Computed values

compound & space group & system & theory & remark & result & observed \\
\hline
potassium calcium tin selenide K2CaSnSe4 & I-42m & - & HSE06 & - & computed energy gap 2.88 eV & - \\
GeSe2 & P42/nmc & - & HSE06+D3 & - & formation energy from the elements -0.28 eV atom⁻¹ & GeSe2 (phase not stated): formation enthalpy = -90 kJ/mol, or -0.311 eV/atom (298 K) \\
titanium cadmium boride Ti3Cd2B4 & P-3m1 & - & r²SCAN & - & magnetic moment 0.00 μB/atom & - \\
CsAgUTeS2 & Cmcm & - & r2SCAN+rVV10 & - & ⟨γ⟩_Wulff 0.41 J/m^2; dominant facet family's share of the equilibrium crystal shape (ECS) area 32 %; Wulff shape flatness 1.55; particle elongation (Gibbs–Wulff construction) 1.02; equilibrium morphology sphericity 0.89; formation energy of a 5 nm nanoparticle -1.132 eV atom⁻¹ & - \\
Rh4GeAs3 & Pm & point defect H_i & r²SCAN & in a cell of 16 atoms & binding energy E_b of one inserted H atom -1.03 eV; change in cell volume induced by one extra hydrogen atom 4.1 Å^3 & - \\
ScFeRh2 & Fm-3m & (211) surface & r²SCAN & - & specific surface energy 2.02 J/m^2 & - \\
cesium sodium arsenide CsNa2As & Pmmn & - & r2SCAN+rVV10 & - & calculated density 3.18 g/cm^3; energy above the lowest-energy combination of other phases 4 meV atom⁻¹; crystal binding energy relative to isolated atoms 2.04 eV atom⁻¹ & - \\
CrNb2SiO10 & P-4 & - & r2SCAN+rVV10 & - & computed energy gap 1.10 eV & - \\